At the r2SCAN meta-GGA level, an O atom (bonded to 2 In and 2 Zn; 3.33 Å from the defect) at interstitial H (charge -1; as H on metal; nearest metals Zn at 1.6 Å, Zn at 1.9 Å, In at 2.2 Å, Zn at 3.0 Å and In at 3.4 Å) in amorphous ternary oxide containing indium and zinc in a mole ratio of 1 to 2 (remark: not checked against measurements; a learned potential made the glass; usually not the lowest form at this charge; without the cell's charged background, about 0.2 eV higher per unit of positive charge; with the core hole its sign may differ) shows an O 1s XPS binding energy shift (initial-state approximation) referenced to the mean of all O sites in the defect-free film of 0.40 eV and an initial-state O 1s core-level binding energy shift relative to the same atom in the defect-free structure of 0.07 eV.

At the r2SCAN meta-GGA level, an O atom (bonded to 1 Ga and 3 Zn; 3.27 Å from the defect) at an O vacancy holding one H (charge -1; as H on metal; the missing O was bonded to 1 Ga and 2 Zn; nearest metals Ga at 1.6 Å, Zn at 1.7 Å, Zn at 2.3 Å, Zn at 3.1 Å and Zn at 3.2 Å) in a-InGaZnO (In:Ga:Zn = 1:1:4) (remark: not checked against measurements; a learned potential made the glass; metals trap two of the electrons, and in HSE06 such forms are almost never as stable as charge +1; without the cell's charged background, about 0.2 eV higher per unit of positive charge; with the core hole its sign may differ) shows an O 1s XPS binding energy shift (initial-state approximation) referenced to the mean of all O sites in the defect-free film of 0.29 eV and an initial-state O 1s core-level binding energy shift relative to the same atom in the defect-free structure of 0.21 eV.

At the r2SCAN meta-GGA level, an O atom (bonded to 2 Ga and 1 Zn; 3.28 Å from the defect) at an O vacancy holding two H (charge 0; as two H on metals; the missing O was bonded to 2 Ga and 1 Zn; nearest metals Ga at 1.7 Å, Zn at 1.8 Å, Ga at 2.1 Å, Ga at 3.0 Å and Ga at 3.3 Å) in amorphous ternary oxide containing gallium and zinc in a mole ratio of 2 to 1 (remark: not checked against measurements; a learned potential made the glass; with the core hole its sign may differ) shows an O 1s XPS binding energy shift (initial-state approximation) referenced to the mean of all O sites in the defect-free film of 0.04 eV and an initial-state O 1s core-level binding energy shift relative to the same atom in the defect-free structure of 0.01 eV.

At the r2SCAN meta-GGA level, an O atom (bonded to 1 In and 3 Zn; 3.83 Å from the defect) at interstitial H (charge -1; as a hydroxyl; nearest metals Zn at 2.5 Å, Zn at 2.6 Å, Ga at 2.7 Å, In at 2.9 Å and Zn at 3.0 Å) in a-InGaZnO (In:Ga:Zn = 1:1:2) (remark: not checked against measurements; a learned potential made the glass; metals trap two of the electrons, and in HSE06 such forms are almost never as stable as charge +1; includes a lasting rearrangement of the glass; without the cell's charged background, about 0.2 eV higher per unit of positive charge; with the core hole its sign may differ) shows an O 1s XPS binding energy shift (initial-state approximation) referenced to the mean of all O sites in the defect-free film of -0.02 eV and an initial-state O 1s core-level binding energy shift relative to the same atom in the defect-free structure of 0.15 eV.

At the r2SCAN meta-GGA level, an O atom (bonded to 1 In and 3 Zn; 3.26 Å from the defect) at an O vacancy with one H 3.7 Å away (charge -1; as H on metal; the missing O was bonded to 1 In and 2 Zn; the metals nearest to the vacant site are Zn at 1.7 Å, In at 1.8 Å, Zn at 1.8 Å, Zn at 3.0 Å and In at 3.4 Å) in amorphous In-Zn oxide (In:Zn = 2:1) (remark: not checked against measurements; a learned potential made the glass; it may ionize in a larger cell; metals trap two of the electrons, and in HSE06 such forms are almost never as stable as charge +1; without the cell's charged background, about 0.2 eV higher per unit of positive charge; with the core hole its sign may differ) shows an O 1s XPS binding energy shift (initial-state approximation) referenced to the mean of all O sites in the defect-free film of 0.48 eV and an initial-state O 1s core-level binding energy shift relative to the same atom in the defect-free structure of -0.04 eV.

According to r2SCAN meta-GGA, an O atom (bonded to 2 Ga and 1 Zn; 3.97 Å from the defect) at interstitial H (charge +1; as a hydroxyl; nearest metals Ga at 2.3 Å, Zn at 2.4 Å, Zn at 2.4 Å, Ga at 2.7 Å and Ga at 3.0 Å) in a-InGaZnO (In:Ga:Zn = 1:4:1) (remark: not checked against measurements; a learned potential made the glass; without the cell's charged background, about 0.2 eV higher per unit of positive charge; with the core hole its sign may differ) has an O 1s XPS binding energy shift (initial-state approximation) referenced to the mean of all O sites in the defect-free film of 0.24 eV and an initial-state O 1s core-level binding energy shift relative to the same atom in the defect-free structure of 0.14 eV.

According to r2SCAN meta-GGA, an O atom (bonded to 2 Ga and 1 Zn; 3.16 Å from the defect) at interstitial H (charge -1; as H on metal; nearest metals Zn at 1.6 Å, Ga at 1.8 Å, Zn at 2.4 Å, Ga at 3.0 Å and Zn at 3.1 Å) in amorphous ternary oxide containing gallium and zinc in a mole ratio of 1 to 1 (remark: not checked against measurements; a learned potential made the glass; usually not the lowest form at this charge; without the cell's charged background, about 0.2 eV higher per unit of positive charge; with the core hole its sign may differ) has an O 1s XPS binding energy shift (initial-state approximation) referenced to the mean of all O sites in the defect-free film of 0.20 eV and an initial-state O 1s core-level binding energy shift relative to the same atom in the defect-free structure of -0.08 eV.

At the r2SCAN meta-GGA level, an O atom (bonded to 2 In and 2 Zn; 3.15 Å from the defect) at an O vacancy with one H 2.1 Å away (charge -1; as H on metal; the missing O was bonded to 3 In and 1 Zn; the metals nearest to the vacant site are Zn at 1.7 Å, In at 1.7 Å, In at 2.1 Å, In at 2.6 Å and Zn at 3.6 Å) in a-InGaZnO (In:Ga:Zn = 2:1:2) (remark: not checked against measurements; a learned potential made the glass; it may ionize in a larger cell; metals trap two of the electrons, and in HSE06 such forms are almost never as stable as charge +1; without the cell's charged background, about 0.2 eV higher per unit of positive charge; with the core hole its sign may differ) shows an O 1s XPS binding energy shift (initial-state approximation) referenced to the mean of all O sites in the defect-free film of 0.03 eV and an initial-state O 1s core-level binding energy shift relative to the same atom in the defect-free structure of -0.04 eV.

According to r2SCAN meta-GGA, an O atom (bonded to 3 In and 1 Ga; 3.29 Å from the defect) at interstitial H (charge -1; as a hydroxyl; nearest metals In at 2.6 Å, In at 2.6 Å, Ga at 2.8 Å, Ga at 2.9 Å and In at 2.9 Å) in amorphous ternary oxide containing indium and gallium in a mole ratio of 2 to 1 (remark: not checked against measurements; a learned potential made the glass; it may ionize in a larger cell; metals trap two of the electrons, and in HSE06 such forms are almost never as stable as charge +1; includes a lasting rearrangement of the glass; without the cell's charged background, about 0.2 eV higher per unit of positive charge; with the core hole its sign may differ) has an O 1s XPS binding energy shift (initial-state approximation) referenced to the mean of all O sites in the defect-free film of 0.10 eV and an initial-state O 1s core-level binding energy shift relative to the same atom in the defect-free structure of -0.08 eV.

According to r2SCAN meta-GGA, an O atom (bonded to 2 In and 2 Zn; 3.18 Å from the defect) at interstitial H (charge -1; as a hydroxyl; nearest metals Zn at 2.5 Å, Ga at 2.7 Å, In at 2.7 Å, Zn at 2.7 Å and In at 2.9 Å) in a-InGaZnO (In:Ga:Zn = 3:1:1) (remark: not checked against measurements; a learned potential made the glass; it may ionize in a larger cell; metals trap two of the electrons, and in HSE06 such forms are almost never as stable as charge +1; without the cell's charged background, about 0.2 eV higher per unit of positive charge; with the core hole its sign may differ) has an O 1s XPS binding energy shift (initial-state approximation) referenced to the mean of all O sites in the defect-free film of -0.37 eV and an initial-state O 1s core-level binding energy shift relative to the same atom in the defect-free structure of -0.09 eV.

At the r2SCAN meta-GGA level, an O atom (bonded to 3 Ga; 3.50 Å from the defect) at an O vacancy (charge 0; the missing O was bonded to 3 Ga; nearest metals Ga at 1.5 Å, Ga at 1.7 Å, Ga at 2.9 Å, Ga at 3.0 Å and Zn at 3.5 Å) in amorphous ternary oxide containing gallium and zinc in a mole ratio of 5 to 1 (remark: not checked against measurements; a learned potential made the glass; with the core hole its sign may differ) shows an O 1s XPS binding energy shift (initial-state approximation) referenced to the mean of all O sites in the defect-free film of 0.19 eV and an initial-state O 1s core-level binding energy shift relative to the same atom in the defect-free structure of -0.24 eV.

According to r2SCAN meta-GGA, an O atom (bonded to 2 In and 2 Ga; to 2 In and 1 Ga without the defect; 3.12 Å from the defect) at interstitial H (charge -1; as a hydroxyl; nearest metals Ga at 2.3 Å, Ga at 2.6 Å, In at 2.7 Å, Ga at 2.8 Å and Ga at 3.1 Å) in amorphous ternary oxide containing indium and gallium in a mole ratio of 1 to 5 (remark: not checked against measurements; a learned potential made the glass; metals trap two of the electrons, and in HSE06 such forms are almost never as stable as charge +1; without the cell's charged background, about 0.2 eV higher per unit of positive charge; with the core hole its sign may differ) has an O 1s XPS binding energy shift (initial-state approximation) referenced to the mean of all O sites in the defect-free film of -0.39 eV and an initial-state O 1s core-level binding energy shift relative to the same atom in the defect-free structure of -0.56 eV.

At the r2SCAN meta-GGA level, an O atom (bonded to 1 In and 2 Ga; 3.76 Å from the defect) at interstitial H (charge +1; as a hydroxyl; nearest metals Ga at 2.5 Å, In at 2.7 Å, In at 3.0 Å, Zn at 3.0 Å and Ga at 3.1 Å) in a-InGaZnO (In:Ga:Zn = 1:2:1) (remark: not checked against measurements; a learned potential made the glass; without the cell's charged background, about 0.2 eV higher per unit of positive charge; with the core hole its sign may differ) shows an O 1s XPS binding energy shift (initial-state approximation) referenced to the mean of all O sites in the defect-free film of 0.16 eV and an initial-state O 1s core-level binding energy shift relative to the same atom in the defect-free structure of 0.20 eV.

According to r2SCAN meta-GGA, an O atom (bonded to 1 In, 1 Ga and 1 Zn; 2.93 Å from the defect) at an O vacancy holding one H (charge +1; as H on metal; the missing O was bonded to 3 In; nearest metals In at 2.1 Å, In at 2.3 Å, In at 2.5 Å, Zn at 3.4 Å and In at 3.5 Å) in a-InGaZnO (In:Ga:Zn = 5:1:6) (remark: not checked against measurements; a learned potential made the glass; without the cell's charged background, about 0.2 eV higher per unit of positive charge; with the core hole its sign may differ) has an O 1s XPS binding energy shift (initial-state approximation) referenced to the mean of all O sites in the defect-free film of -0.10 eV and an initial-state O 1s core-level binding energy shift relative to the same atom in the defect-free structure of 0.20 eV.

At the r2SCAN meta-GGA level, an O atom (bonded to 1 In and 3 Zn; 3.71 Å from the defect) at an O vacancy (charge 0; the missing O was bonded to 1 In and 2 Zn; nearest metals Zn at 1.7 Å, In at 1.8 Å, Zn at 2.3 Å, Zn at 3.4 Å and Zn at 3.5 Å) in amorphous In-Zn oxide (In:Zn = 1:1) (remark: not checked against measurements; a learned potential made the glass; the structure isn't a minimum in HSE06; with the core hole its sign may differ) shows an O 1s XPS binding energy shift (initial-state approximation) referenced to the mean of all O sites in the defect-free film of -0.41 eV and an initial-state O 1s core-level binding energy shift relative to the same atom in the defect-free structure of 0.01 eV.

At the r2SCAN meta-GGA level, an O atom (bonded to 1 In and 2 Ga; 2.77 Å from the defect) at an O vacancy (charge 0; the missing O was bonded to 1 In and 2 Ga; nearest metals Ga at 1.6 Å, Ga at 1.6 Å, In at 2.3 Å, Ga at 3.5 Å and Ga at 3.8 Å) in a-InGaZnO (In:Ga:Zn = 2:3:1) (remark: not checked against measurements; a learned potential made the glass; with the core hole its sign may differ) shows an O 1s XPS binding energy shift (initial-state approximation) referenced to the mean of all O sites in the defect-free film of -0.26 eV and an initial-state O 1s core-level binding energy shift relative to the same atom in the defect-free structure of -0.01 eV.

At the r2SCAN meta-GGA level, an O atom (bonded to 2 In, 1 Ga and 1 Zn; to 2 In and 1 Ga without the defect; 3.28 Å from the defect) at an O vacancy (charge 0; the missing O was bonded to 2 In, 1 Ga and 1 Zn; nearest metals Zn at 1.5 Å, Ga at 1.7 Å, In at 2.2 Å, In at 2.7 Å and In at 3.2 Å) in a-InGaZnO (In:Ga:Zn = 3:2:1) (remark: not checked against measurements; a learned potential made the glass; with the core hole its sign may differ) shows an O 1s XPS binding energy shift (initial-state approximation) referenced to the mean of all O sites in the defect-free film of 0.43 eV and an initial-state O 1s core-level binding energy shift relative to the same atom in the defect-free structure of 0.07 eV.

According to r2SCAN meta-GGA, an O atom (bonded to 3 Ga; 3.23 Å from the defect) (the lower in shift of 2 such) at interstitial H (charge -1; as a hydroxyl; nearest metals Ga at 2.4 Å, Ga at 2.6 Å, Ga at 2.6 Å, Ga at 2.7 Å and Ga at 2.8 Å) in non-crystalline Ga2O3 (remark: not checked against measurements; a learned potential made the glass; metals trap two of the electrons; includes a lasting rearrangement of the glass; without the cell's charged background, about 0.2 eV higher per unit of positive charge; with the core hole its sign may differ) has an O 1s XPS binding energy shift (initial-state approximation) referenced to the mean of all O sites in the defect-free film of -0.73 eV and an initial-state O 1s core-level binding energy shift relative to the same atom in the defect-free structure of -0.06 eV.

At the r2SCAN meta-GGA level, an O atom (bonded to 1 In and 2 Zn; 3.57 Å from the defect) at an O vacancy (charge +2; the missing O was bonded to 3 In and 1 Zn; nearest metals Zn at 2.1 Å, In at 2.4 Å, In at 2.5 Å, In at 2.6 Å and In at 3.1 Å) in amorphous In-Zn oxide (In:Zn = 5:1) (remark: not checked against measurements; a learned potential made the glass; without the cell's charged background, about 0.2 eV higher per unit of positive charge; with the core hole its sign may differ) shows an O 1s XPS binding energy shift (initial-state approximation) referenced to the mean of all O sites in the defect-free film of -0.34 eV and an initial-state O 1s core-level binding energy shift relative to the same atom in the defect-free structure of 0.16 eV.

At the r2SCAN meta-GGA level, an O atom (bonded to 3 In and 1 Zn; 2.59 Å from the defect) at interstitial H (charge -1; as H on metal; nearest metals In at 1.9 Å, In at 2.5 Å, In at 2.5 Å, Zn at 2.5 Å and Ga at 2.7 Å) in a-InGaZnO (In:Ga:Zn = 2:1:3) (remark: not checked against measurements; a learned potential made the glass; usually not the lowest form at this charge; without the cell's charged background, about 0.2 eV higher per unit of positive charge; with the core hole its sign may differ) shows an O 1s XPS binding energy shift (initial-state approximation) referenced to the mean of all O sites in the defect-free film of 0.14 eV and an initial-state O 1s core-level binding energy shift relative to the same atom in the defect-free structure of -0.33 eV.

According to r2SCAN meta-GGA, an O atom (neighbours In at 2.15 Å (which has 5 O), In at 2.16 Å (5 O), In at 2.16 Å (4 O), In at 2.52 Å (5 O); 2.48 Å from the defect) at an O vacancy holding one H (charge -1; as H on metal; the missing O was bonded to 3 In and 1 Ga; nearest metals In at 1.8 Å, Ga at 1.9 Å, In at 2.4 Å, In at 2.8 Å and In at 3.4 Å) in a-InGaZnO (In:Ga:Zn = 10:1:1) (remark: not checked against measurements; a learned potential made the glass; it may ionize in a larger cell; metals trap two of the electrons, and in HSE06 such forms are almost never as stable as charge +1; without the cell's charged background, about 0.2 eV higher per unit of positive charge; with the core hole its sign may differ) has an O 1s XPS binding energy shift (initial-state approximation) referenced to the mean of all O sites in the defect-free film of -0.07 eV and an initial-state O 1s core-level binding energy shift relative to the same atom in the defect-free structure of -0.38 eV.

According to r2SCAN meta-GGA, an O atom (bonded to 1 In and 3 Zn; 2.61 Å from the defect) at an O vacancy (charge 0; the missing O was bonded to 1 Ga and 3 Zn; nearest metals Zn at 1.4 Å, Ga at 1.6 Å, Zn at 2.4 Å, Zn at 2.6 Å and Zn at 3.3 Å) in a-InGaZnO (In:Ga:Zn = 1:3:6) (remark: not checked against measurements; a learned potential made the glass; includes a lasting rearrangement of the glass; with the core hole its sign may differ) has an O 1s XPS binding energy shift (initial-state approximation) referenced to the mean of all O sites in the defect-free film of -0.07 eV and an initial-state O 1s core-level binding energy shift relative to the same atom in the defect-free structure of 0.26 eV.

At the r2SCAN meta-GGA level, an O atom (bonded to 2 In, 1 Ga and 1 Zn; 3.32 Å from the defect) at an O vacancy holding one H (charge -1; as H on metal; the missing O was bonded to 1 In, 1 Ga and 1 Zn; nearest metals Zn at 1.5 Å, Ga at 1.8 Å, In at 2.0 Å, Ga at 2.7 Å and Zn at 3.5 Å) in a-InGaZnO (In:Ga:Zn = 2:1:1) (remark: not checked against measurements; a learned potential made the glass; the structure isn't a minimum in HSE06; it may ionize in a larger cell; metals trap two of the electrons, and in HSE06 such forms are almost never as stable as charge +1; without the cell's charged background, about 0.2 eV higher per unit of positive charge; with the core hole its sign may differ) shows an O 1s XPS binding energy shift (initial-state approximation) referenced to the mean of all O sites in the defect-free film of 0.10 eV and an initial-state O 1s core-level binding energy shift relative to the same atom in the defect-free structure of -0.10 eV.

At the r2SCAN meta-GGA level, an O atom (bonded to 3 Ga; 3.70 Å from the defect) at interstitial H (charge +1; as a hydroxyl; nearest metals Ga at 2.5 Å, Ga at 2.7 Å, Ga at 2.7 Å, In at 2.7 Å and Ga at 3.3 Å) in amorphous ternary oxide containing indium and gallium in a mole ratio of 1 to 2 (remark: not checked against measurements; a learned potential made the glass; without the cell's charged background, about 0.2 eV higher per unit of positive charge; with the core hole its sign may differ) shows an O 1s XPS binding energy shift (initial-state approximation) referenced to the mean of all O sites in the defect-free film of 0.00 eV and an initial-state O 1s core-level binding energy shift relative to the same atom in the defect-free structure of 0.28 eV.

According to r2SCAN meta-GGA, an O atom (bonded to 2 In and 1 Ga; 3.98 Å from the defect) at an O vacancy with one H 3.5 Å away (charge -1; as H on metal; the missing O was bonded to 2 In and 1 Ga; the metals nearest to the vacant site are In at 1.7 Å, In at 1.8 Å, In at 2.1 Å, In at 3.0 Å and In at 3.6 Å) in amorphous In-Ga-Zn oxide (In:Ga:Zn = 4:1:1) (remark: not checked against measurements; a learned potential made the glass; it may ionize in a larger cell; metals trap two of the electrons, and in HSE06 such forms are almost never as stable as charge +1; without the cell's charged background, about 0.2 eV higher per unit of positive charge; with the core hole its sign may differ) has an O 1s XPS binding energy shift (initial-state approximation) referenced to the mean of all O sites in the defect-free film of -0.17 eV and an initial-state O 1s core-level binding energy shift relative to the same atom in the defect-free structure of -0.22 eV.

At the r2SCAN meta-GGA level, an O vacancy holding one H (charge -1; with two electrons trapped on metals) in amorphous InGaZnO4 (remark: not checked against measurements; a learned potential made the glass; without the cell's charged background, about 0.2 eV higher per unit of positive charge; with the core hole its sign may differ; most sites may ionize in a larger cell; some sites aren't minima in HSE06; some sites include a lasting rearrangement of the glass; most sites are probably less stable than at charge +1) shows a mean of 66 per-site averages of the initial-state O 1s XPS binding energy shift for oxygen within 4 Å of the defect, with respect to the same atoms in its absence of -0.06 eV, an O 1s core-level shift ΔE_B in the initial-state approximation, averaged over all O within 4 Å of the defect and referenced to those atoms without the defect (lowest value among 66 sites) of -0.29 eV and an initial-state ΔE_B(O 1s) (mean for the defect's O neighbors within 4 Å, referenced to the same atoms in the defect-free cell, highest of 66 sites) of 0.15 eV.

At the r2SCAN meta-GGA level, an O atom (bonded to 1 Ga and 3 Zn; 2.96 Å from the defect) at an O vacancy with one H 2.1 Å away (charge -1; as H on metal; the missing O was bonded to 1 Ga and 2 Zn; the metals nearest to the vacant site are Ga at 1.4 Å, Zn at 1.7 Å, Zn at 1.7 Å, Zn at 2.9 Å and Ga at 3.2 Å) in amorphous ternary oxide containing gallium and zinc in a mole ratio of 1 to 5 (remark: not checked against measurements; a learned potential made the glass; metals trap two of the electrons, and in HSE06 such forms are almost never as stable as charge +1; without the cell's charged background, about 0.2 eV higher per unit of positive charge; with the core hole its sign may differ) shows an O 1s XPS binding energy shift (initial-state approximation) referenced to the mean of all O sites in the defect-free film of 0.20 eV and an initial-state O 1s core-level binding energy shift relative to the same atom in the defect-free structure of -0.12 eV.

According to r2SCAN meta-GGA, an O atom (bonded to 4 Zn; 3.39 Å from the defect) at an O vacancy holding one H (charge +1; as H on metal; the missing O was bonded to 4 Zn; nearest metals Zn at 1.9 Å, Zn at 1.9 Å, Zn at 2.1 Å, Zn at 2.6 Å and Zn at 3.2 Å) in amorphous ternary oxide containing indium and zinc in a mole ratio of 1 to 5 (remark: not checked against measurements; a learned potential made the glass; without the cell's charged background, about 0.2 eV higher per unit of positive charge; with the core hole its sign may differ) has an O 1s XPS binding energy shift (initial-state approximation) referenced to the mean of all O sites in the defect-free film of 0.37 eV and an initial-state O 1s core-level binding energy shift relative to the same atom in the defect-free structure of 0.10 eV.

According to r2SCAN meta-GGA, an O atom (bonded to 4 In; 3.07 Å from the defect) at an O vacancy (charge +2; the missing O was bonded to 2 In and 1 Ga; nearest metals In at 2.3 Å, In at 2.4 Å, Ga at 3.3 Å, In at 3.4 Å and In at 3.6 Å) in amorphous ternary oxide containing indium and gallium in a mole ratio of 1 to 1 (remark: not checked against measurements; a learned potential made the glass; without the cell's charged background, about 0.2 eV higher per unit of positive charge; with the core hole its sign may differ) has an O 1s XPS binding energy shift (initial-state approximation) referenced to the mean of all O sites in the defect-free film of 0.66 eV and an initial-state O 1s core-level binding energy shift relative to the same atom in the defect-free structure of 0.23 eV.

At the r2SCAN meta-GGA level, an O atom (bonded to 1 In and 2 Zn; to 1 In and 3 Zn without the defect; 3.00 Å from the defect) at an O vacancy holding two H (charge +2; as one H on metal and a hydroxyl; the missing O was bonded to 1 In and 3 Zn; nearest metals In at 1.9 Å, Zn at 2.2 Å, Zn at 2.2 Å, Zn at 2.3 Å and In at 3.3 Å) in amorphous ternary oxide containing indium and zinc in a mole ratio of 1 to 3 (remark: not checked against measurements; a learned potential made the glass; without the cell's charged background, about 0.2 eV higher per unit of positive charge; with the core hole its sign may differ) shows an O 1s XPS binding energy shift (initial-state approximation) referenced to the mean of all O sites in the defect-free film of 0.10 eV and an initial-state O 1s core-level binding energy shift relative to the same atom in the defect-free structure of 0.17 eV.